Relaxed structures from a DFT study of one Pt atom on free-standing pristine monolayer 1H-MoS2, at 6% biaxial tension

They can include metastable forms and reference structures, such as a clean host or a free molecule. Learned potentials proposed many of the starting structures, and made any amorphous part.

A slab (Mo27PtS54), relaxed in r2SCAN+rVV10:
82
Lattice="15.1323 8.7367 0 -15.1323 8.7367 0 0 0 17" pbc="T T F"
S 1.689 0.976 6.436
S -6.729 3.884 6.424
S -3.369 3.886 6.425
S 0.004 3.886 6.425
S 3.365 3.884 6.424
S 6.726 3.884 6.422
S -11.766 6.798 6.425
S -8.406 6.795 6.419
S -5.046 6.797 6.419
S -1.682 6.793 6.422
S 1.681 6.797 6.419
S 5.041 6.795 6.419
S 8.401 6.798 6.425
S -10.087 9.71 6.424
S -6.728 9.706 6.419
S -3.363 9.704 6.424
S -0.002 9.705 6.424
S 3.363 9.706 6.419
S 6.722 9.71 6.424
S 10.079 9.712 6.436
S -5.045 12.614 6.425
S -1.682 12.61 6.436
S 1.68 12.614 6.425
S 5.041 12.621 6.422
S 11.777 6.8 6.474
S 13.45 9.697 6.474
S -0.01 15.537 6.474
Mo 3.371 1.947 7.932
Mo -3.388 1.963 7.941
Mo 0.023 1.963 7.94
Mo -8.409 4.856 7.923
Mo -5.048 4.861 7.924
Mo -1.682 4.856 7.926
Mo 1.684 4.862 7.924
Mo 5.044 4.856 7.923
Mo 8.403 4.852 7.926
Mo -13.421 7.776 7.94
Mo -10.081 7.765 7.924
Mo -6.727 7.766 7.921
Mo -3.365 7.764 7.923
Mo 0 7.764 7.923
Mo 3.362 7.766 7.921
Mo 6.716 7.765 7.924
Mo 10.056 7.776 7.94
Mo -8.406 10.678 7.923
Mo -5.05 10.671 7.924
Mo -1.682 10.668 7.932
Mo 1.685 10.672 7.924
Mo 5.041 10.678 7.923
Mo 8.397 10.683 7.932
Mo -3.37 13.558 7.94
Mo 0.005 13.559 7.94
Mo 3.364 13.589 7.926
Mo 13.45 7.766 7.952
S 1.697 0.98 9.437
S -6.732 3.891 9.427
S -3.373 3.904 9.432
S 0.009 3.905 9.432
S 3.367 3.891 9.427
S 6.723 3.882 9.424
S -11.748 6.793 9.432
S -8.403 6.796 9.424
S -5.048 6.799 9.424
S -1.682 6.796 9.424
S 1.683 6.8 9.424
S 5.038 6.796 9.424
S 8.383 6.792 9.432
S -10.08 9.708 9.427
S -6.729 9.703 9.424
S -3.368 9.699 9.427
S 0.003 9.699 9.427
S 3.364 9.703 9.424
S 6.715 9.708 9.427
S 10.07 9.717 9.437
S -5.059 12.601 9.432
S -1.682 12.6 9.437
S 1.694 12.601 9.432
S 5.044 12.619 9.425
S -1.682 1.084 9.507
S 11.671 6.739 9.506
S 0.095 15.476 9.506
Pt 13.449 7.768 10.581

A slab (Mo27PtS54), relaxed in r2SCAN+rVV10:
82
Lattice="15.1323 8.7367 0 -15.1323 8.7367 0 0 0 17" pbc="T T F"
S -1.682 0.971 6.024
S -6.73 3.885 6.011
S -3.37 3.901 5.999
S 0.005 3.9 5.998
S 3.366 3.885 6.008
S 6.726 3.883 6.01
S -11.769 6.794 6.013
S -8.408 6.795 6.011
S -5.047 6.801 6.01
S -1.682 6.796 6.013
S 1.682 6.801 6.009
S 5.044 6.796 6.01
S 8.406 6.795 6.013
S -13.433 9.704 5.998
S -10.082 9.705 6.008
S -6.726 9.707 6.011
S -3.363 9.707 6.011
S -0.001 9.707 6.012
S 3.362 9.707 6.012
S 6.719 9.706 6.01
S 10.069 9.704 5.999
S -5.049 12.615 6.01
S -1.682 12.615 6.011
S 1.685 12.615 6.011
S 5.042 12.62 6.012
S -3.375 15.518 6
S 0.011 15.517 5.999
Mo -3.396 1.96 7.489
Mo 0.032 1.96 7.489
Mo -8.41 4.855 7.513
Mo -5.046 4.861 7.51
Mo -1.682 4.853 7.511
Mo 1.682 4.86 7.507
Mo 5.046 4.854 7.511
Mo 8.406 4.852 7.512
Mo -13.452 7.766 7.511
Mo -10.087 7.766 7.512
Mo -6.727 7.767 7.513
Mo -3.364 7.767 7.513
Mo 0 7.766 7.513
Mo 3.363 7.766 7.512
Mo 6.723 7.766 7.513
Mo 10.088 7.766 7.512
Mo -11.763 10.675 7.507
Mo -8.406 10.678 7.512
Mo -5.045 10.677 7.513
Mo -1.682 10.676 7.513
Mo 1.681 10.677 7.514
Mo 5.042 10.678 7.513
Mo 8.399 10.675 7.51
Mo -3.369 13.586 7.51
Mo 0.005 13.586 7.51
Mo 3.362 13.589 7.514
Mo -1.682 16.466 7.49
S -1.681 0.971 8.952
S 1.683 0.978 9.007
S -6.727 3.883 9.011
S -3.37 3.88 9.008
S 0.007 3.88 9.007
S 3.363 3.883 9.008
S 6.725 3.883 9.013
S -11.772 6.797 9.013
S -8.408 6.795 9.015
S -5.046 6.798 9.014
S -1.682 6.792 9.013
S 1.681 6.796 9.013
S 5.044 6.794 9.014
S 8.408 6.796 9.013
S -10.086 9.707 9.013
S -6.726 9.708 9.014
S -3.363 9.707 9.015
S -0.001 9.706 9.015
S 3.362 9.707 9.015
S 6.722 9.706 9.015
S 10.086 9.715 9.009
S -5.047 12.618 9.014
S -1.682 12.619 9.011
S 1.682 12.617 9.015
S 5.043 12.62 9.016
S -3.358 15.527 9.009
S -0.006 15.527 9.008
Pt -1.683 0.974 11.002

A slab (Mo27PtS54), relaxed in r2SCAN+rVV10:
82
Lattice="15.1323 8.7367 0 -15.1323 8.7367 0 0 0 17" pbc="T T F"
S -3.372 3.877 6.437
S 3.37 3.877 6.437
S -8.41 6.785 6.423
S -5.048 6.785 6.425
S -1.687 6.786 6.426
S 1.685 6.786 6.426
S 5.045 6.785 6.425
S 8.407 6.785 6.423
S -10.084 9.699 6.425
S -6.724 9.696 6.42
S -3.364 9.698 6.42
S -0.001 9.694 6.424
S 3.362 9.698 6.42
S 6.722 9.696 6.42
S 10.082 9.699 6.425
S -8.406 12.611 6.425
S -5.046 12.607 6.42
S -1.682 12.606 6.426
S 1.679 12.606 6.426
S 5.044 12.607 6.42
S 8.404 12.611 6.425
S -3.364 15.515 6.426
S -0.001 15.511 6.438
S 3.362 15.515 6.426
S 1.672 0.964 6.475
S -0.001 3.861 6.474
S 13.458 9.701 6.475
Mo -5.054 4.848 7.933
Mo 5.052 4.848 7.933
Mo -1.707 4.863 7.941
Mo 1.704 4.863 7.942
Mo -10.086 7.753 7.927
Mo -6.727 7.757 7.924
Mo -3.367 7.762 7.925
Mo -0.001 7.757 7.928
Mo 3.365 7.762 7.925
Mo 6.725 7.757 7.924
Mo 10.084 7.753 7.927
Mo -11.739 10.677 7.941
Mo -8.399 10.666 7.925
Mo -5.045 10.667 7.922
Mo -1.684 10.665 7.924
Mo 1.682 10.665 7.924
Mo 5.043 10.667 7.922
Mo 8.397 10.666 7.925
Mo 11.737 10.677 7.941
Mo -6.724 13.579 7.924
Mo -3.369 13.573 7.925
Mo -0.001 13.569 7.934
Mo 3.367 13.573 7.925
Mo 6.722 13.579 7.924
Mo -1.69 16.46 7.942
Mo 1.688 16.46 7.942
Mo -0.001 1.929 7.953
S -3.381 3.881 9.438
S 3.378 3.881 9.438
S -8.406 6.784 9.425
S -5.05 6.792 9.428
S -1.692 6.804 9.433
S 1.69 6.804 9.433
S 5.048 6.792 9.428
S 8.404 6.784 9.426
S -10.066 9.694 9.433
S -6.721 9.697 9.425
S -3.367 9.7 9.426
S -0.001 9.697 9.426
S 3.365 9.7 9.426
S 6.719 9.697 9.425
S 10.063 9.694 9.433
S -8.399 12.609 9.428
S -5.047 12.604 9.426
S -1.687 12.6 9.429
S 1.684 12.6 9.429
S 5.045 12.604 9.425
S 8.396 12.609 9.428
S -3.378 15.502 9.433
S -0.001 15.501 9.438
S 3.376 15.502 9.433
S -0.001 3.984 9.507
S -13.354 9.641 9.507
S 13.351 9.641 9.507
Pt -0.001 1.933 10.58

A slab (Mo27PtS54), relaxed in r2SCAN+rVV10:
82
Lattice="15.1323 8.7367 0 -15.1323 8.7367 0 0 0 17" pbc="T T F"
S 11.526 6.655 6.746
S -6.723 3.884 6.896
S -3.368 3.933 6.932
S 3.34 3.861 6.949
S 6.681 3.858 6.9
S -8.396 6.788 6.906
S -5.049 6.822 6.883
S -1.683 6.826 6.901
S 1.68 6.809 6.906
S 5.018 6.772 6.89
S 8.317 6.768 6.867
S -10.12 9.7 6.949
S -6.759 9.697 6.89
S -3.375 9.712 6.887
S 0.002 9.709 6.895
S 3.383 9.691 6.883
S 6.724 9.695 6.887
S 10.08 9.74 6.914
S -5.113 12.557 6.867
S -1.658 12.597 6.913
S 1.722 12.591 6.931
S 5.07 12.603 6.901
S 0.004 3.925 6.985
S -11.732 6.779 6.984
S 1.632 0.943 7.139
S -1.698 1.071 7.091
S 0.077 15.468 7.091
Mo 13.201 7.622 8.137
Mo 8.361 4.828 8.381
Mo -5.065 4.904 8.398
Mo -1.687 4.937 8.438
Mo 1.69 4.91 8.443
Mo 5.029 4.851 8.416
Mo -10.035 7.746 8.443
Mo 6.688 7.748 8.386
Mo 9.985 7.738 8.353
Mo -6.722 7.771 8.396
Mo -3.373 7.791 8.393
Mo -0.002 7.792 8.402
Mo 3.368 7.768 8.396
Mo 1.715 10.636 8.397
Mo -8.417 10.667 8.416
Mo -5.079 10.655 8.386
Mo -1.693 10.669 8.397
Mo 5.06 10.658 8.393
Mo 8.393 10.673 8.398
Mo -3.438 13.515 8.353
Mo 3.431 13.544 8.437
Mo 6.746 13.576 8.403
Mo -3.426 2.04 8.481
Mo 3.378 1.951 8.49
Mo 0.053 13.487 8.48
Mo -0.014 2.145 8.644
Mo 1.85 16.389 8.644
S 11.676 6.741 9.774
S -6.722 3.881 9.9
S 6.713 3.876 9.908
S -3.427 4.014 9.929
S -8.351 6.774 9.916
S -5.051 6.831 9.9
S 5.032 6.794 9.906
S 8.352 6.771 9.88
S -1.696 6.869 9.917
S 1.691 6.855 9.916
S -6.733 9.699 9.905
S -3.383 9.715 9.893
S -0.001 9.713 9.9
S 3.39 9.685 9.9
S 6.721 9.687 9.894
S 10.041 9.68 9.899
S 1.763 12.499 9.928
S -5.092 12.585 9.88
S -1.728 12.593 9.899
S 5.1 12.571 9.917
S 3.378 3.921 9.951
S 0.025 4.109 10.009
S -11.562 6.705 10.008
Pt 14.622 8.442 10.011
S -10.049 9.702 9.951
S 1.772 1.024 10.088
S -1.763 1.574 10.254
S 0.481 15.16 10.254

A slab (Mo27PtS54), relaxed in r2SCAN+rVV10:
82
Lattice="15.1323 8.7367 0 -15.1323 8.7367 0 0 0 17" pbc="T T F"
S -3.307 4.066 6.938
S 8.093 6.612 6.928
S -1.615 1.157 6.994
S 3.349 3.897 6.999
S 0.063 4.024 6.976
S -11.552 6.716 6.963
S -8.299 6.727 6.987
S 11.38 6.681 6.981
S -5.002 6.817 6.996
S 4.948 6.771 6.99
S -1.645 6.886 6.994
S 1.676 6.868 6.987
S -10.054 9.639 7.001
S -6.733 9.651 6.991
S -3.355 9.732 7.002
S 3.405 9.707 6.992
S 6.755 9.677 7
S -13.333 9.75 7.015
S 0.021 9.769 7.003
S -8.511 12.512 6.988
S -5.165 12.526 6.996
S 1.801 12.577 6.984
S 5.143 12.572 6.997
S 8.482 12.558 7.002
S -1.692 12.673 7.027
S 0.292 15.473 7.041
S 10.206 9.599 7.05
Mo 0.13 2.166 8.501
Mo -3.3 2.281 8.501
Mo -8.309 4.8 8.501
Mo 4.991 4.826 8.501
Mo -4.99 4.886 8.501
Mo 1.694 4.947 8.501
Mo -1.633 4.965 8.501
Mo 9.619 7.473 8.5
Mo -13.1 7.707 8.501
Mo -9.955 7.681 8.501
Mo -6.681 7.734 8.501
Mo 6.602 7.707 8.5
Mo -3.334 7.806 8.501
Mo 0.02 7.84 8.501
Mo 3.338 7.786 8.501
Mo 11.952 8.445 8.499
Mo -8.421 10.6 8.501
Mo -5.089 10.625 8.501
Mo 5.097 10.646 8.501
Mo 8.444 10.624 8.5
Mo -11.708 10.684 8.501
Mo -1.678 10.716 8.501
Mo 1.752 10.676 8.501
Mo -6.894 13.474 8.5
Mo -3.53 13.494 8.5
Mo 0.152 13.481 8.501
Mo 3.492 13.546 8.501
Pt -0.663 16.972 8.501
S 10.206 9.599 9.95
S -1.616 1.156 10.007
S 3.35 3.897 10.002
S 0.063 4.024 10.026
S -11.552 6.715 10.038
S -8.3 6.727 10.014
S 11.381 6.68 10.02
S -5.002 6.817 10.007
S 4.949 6.771 10.011
S -1.645 6.886 10.009
S 1.676 6.868 10.015
S -10.054 9.639 10
S -13.334 9.75 9.987
S -6.733 9.651 10.011
S -3.355 9.732 10
S 3.405 9.707 10.01
S 6.755 9.676 10.001
S 0.021 9.769 9.999
S -8.51 12.513 10.013
S -5.164 12.527 10.005
S 1.801 12.577 10.018
S 5.143 12.572 10.005
S 8.482 12.558 10
S -1.693 12.673 9.974
S 0.292 15.473 9.96
S -3.307 4.066 10.064
S 8.094 6.612 10.072

A slab (Mo27PtS54), relaxed in r2SCAN+rVV10:
82
Lattice="15.1323 8.7367 0 -15.1323 8.7367 0 0 0 17" pbc="T T F"
S -6.731 3.885 6.712
S -3.363 3.892 6.74
S 3.361 3.892 6.74
S 6.728 3.885 6.712
S -8.409 6.795 6.72
S -5.047 6.799 6.706
S -1.682 6.794 6.72
S 1.68 6.794 6.72
S 5.045 6.799 6.706
S 8.407 6.795 6.72
S -10.082 9.702 6.74
S -6.722 9.707 6.706
S -3.366 9.704 6.706
S -0.001 9.703 6.712
S 3.364 9.704 6.706
S 6.72 9.707 6.706
S 10.08 9.702 6.74
S -5.045 12.62 6.72
S -1.69 12.616 6.74
S 1.688 12.616 6.74
S 5.042 12.62 6.72
S -0.001 3.888 6.777
S -11.766 6.792 6.777
S 11.764 6.792 6.777
S -1.666 0.961 6.904
S 1.664 0.961 6.904
S -0.001 15.551 6.905
Mo -8.402 4.85 8.217
Mo -5.058 4.871 8.218
Mo 5.056 4.871 8.218
Mo 8.4 4.85 8.217
Mo -6.721 7.768 8.211
Mo -3.369 7.77 8.211
Mo -0.001 7.773 8.217
Mo 3.366 7.77 8.211
Mo 6.719 7.768 8.211
Mo -8.387 10.68 8.218
Mo -5.046 10.672 8.211
Mo -1.691 10.659 8.218
Mo 1.689 10.659 8.218
Mo 5.044 10.672 8.211
Mo 8.384 10.68 8.218
Mo -3.42 1.974 8.257
Mo 3.418 1.974 8.257
Mo -1.686 4.884 8.25
Mo 1.684 4.884 8.251
Mo -10.061 7.754 8.251
Mo 10.059 7.754 8.25
Mo -0.001 13.525 8.257
Mo -3.389 13.572 8.25
Mo 3.386 13.572 8.251
Mo -0.001 2.056 8.38
Mo -13.353 7.709 8.381
Mo 13.35 7.708 8.381
S -6.732 3.886 9.719
S -3.403 3.934 9.737
S 3.401 3.934 9.738
S 6.73 3.886 9.719
S -8.376 6.785 9.728
S -5.05 6.808 9.715
S -1.69 6.828 9.728
S 1.688 6.828 9.728
S 5.048 6.808 9.715
S 8.374 6.785 9.728
S -10.025 9.715 9.738
S -6.713 9.705 9.715
S -3.372 9.697 9.715
S -0.001 9.701 9.719
S 3.37 9.697 9.715
S 6.711 9.705 9.715
S 10.023 9.716 9.737
S -5.07 12.597 9.728
S -1.708 12.56 9.737
S 1.705 12.56 9.738
S 5.068 12.597 9.728
S -0.001 3.992 9.801
S -11.676 6.74 9.801
S 11.673 6.74 9.802
S -1.919 1.107 9.948
S 1.917 1.107 9.948
S -0.001 15.259 9.948
Pt -0.001 0 10.294

A slab (Mo27PtS54), relaxed in r2SCAN+rVV10:
82
Lattice="15.1323 8.7367 0 -15.1323 8.7367 0 0 0 17" pbc="T T F"
Pt -0.001 0 6.702
S 1.917 1.108 7.054
S 13.213 9.843 7.054
S -0.001 15.259 7.054
S -0.001 3.992 7.201
S -11.676 6.741 7.201
S 11.673 6.74 7.201
S -6.733 3.886 7.285
S -3.403 3.934 7.265
S 3.401 3.935 7.266
S 6.73 3.886 7.285
S -8.375 6.785 7.276
S -5.05 6.808 7.289
S -1.69 6.828 7.276
S 1.688 6.829 7.276
S 5.048 6.808 7.289
S 8.373 6.785 7.276
S -10.025 9.715 7.265
S -6.713 9.705 7.289
S -3.373 9.697 7.289
S -0.001 9.7 7.285
S 3.37 9.697 7.289
S 6.711 9.705 7.289
S 10.022 9.716 7.266
S -5.07 12.597 7.276
S -1.708 12.56 7.266
S 1.705 12.56 7.266
S 5.068 12.597 7.276
Mo 0 2.054 8.62
Mo -13.355 7.71 8.62
Mo 13.352 7.709 8.62
Mo -3.42 1.974 8.746
Mo 3.418 1.974 8.745
Mo -0.001 13.525 8.746
Mo -8.402 4.85 8.786
Mo -5.058 4.87 8.785
Mo -1.686 4.883 8.752
Mo 1.684 4.884 8.752
Mo 5.056 4.871 8.785
Mo 8.4 4.85 8.786
Mo -10.061 7.754 8.752
Mo -6.721 7.768 8.793
Mo -3.369 7.769 8.793
Mo -0.001 7.773 8.787
Mo 3.366 7.77 8.793
Mo 6.719 7.768 8.793
Mo 10.059 7.754 8.752
Mo -8.387 10.68 8.785
Mo -5.046 10.672 8.793
Mo -1.691 10.659 8.785
Mo 1.689 10.659 8.785
Mo 5.044 10.672 8.793
Mo 8.384 10.68 8.785
Mo -3.388 13.572 8.752
Mo 3.386 13.572 8.752
S -1.665 0.961 10.097
S 1.665 0.961 10.097
S -0.001 15.551 10.097
S -0.001 3.887 10.225
S -11.767 6.793 10.225
S 11.765 6.793 10.225
S -6.731 3.885 10.292
S -3.363 3.891 10.263
S 3.361 3.892 10.263
S 6.729 3.885 10.291
S -8.41 6.795 10.283
S -5.047 6.798 10.298
S -1.682 6.793 10.283
S 1.679 6.794 10.283
S 5.045 6.799 10.298
S 8.407 6.795 10.283
S -10.082 9.702 10.263
S -6.722 9.707 10.298
S -3.366 9.704 10.298
S -0.001 9.703 10.292
S 3.364 9.704 10.298
S 6.72 9.707 10.298
S 10.08 9.702 10.263
S -5.044 12.621 10.283
S -1.691 12.616 10.263
S 1.688 12.616 10.263
S 5.042 12.621 10.283
